Computed values

1. ordered HfSe₁.₂₅Te₀.₇₅ [Cm], 50% unlike-species pairs, Cm ordering: SevenNet-l3i5 (machine-learned potential) (remark: doubtful: it includes the strain energy of another functional's geometry) energy per atom referenced to the Cm-ordered phase with 33% unlike pairs -2.421 meV per atom